First-principles data

| formula | space group | method | atomization energy per atom [eV/atom] |
|---|---|---|---|
| cubic Rb2TeI6 | - | DFT (r2SCAN) | 2.14 |
| orthorhombic LaInO3 | Pnma | DFT (r2SCAN) | 5.77 |
| orthorhombic LaRhO3 | - | r²SCAN+rVV10 | 6.17 |
| Li3NiCoMnO6 | C2 | DFT (r2SCAN) | 4.76 |
| matlockite-type BaClF | P4/nmm | DFT (r2SCAN) | 5.02 |
| MgCu2-type LuAl2 | - | DFT (r2SCAN) | 4.37 |
| spinel CdIn2O4 | - | DFT (r2SCAN) | 4.14 |
| BaCoF4 | Cmc2_1 | r²SCAN+rVV10 | 5.06 |
| GdRh2Si2 | I4/mmm | DFT (r2SCAN) | 6.01 |
| FeSb2O4 | P4_2/mbc | r²SCAN+rVV10 | 4.55 |
| Li2PbGeS4 | I-42m | DFT (r2SCAN) | 3.65 |
| Cs3Sb2Br9 | P-3m1 | DFT (r2SCAN) | 2.72 |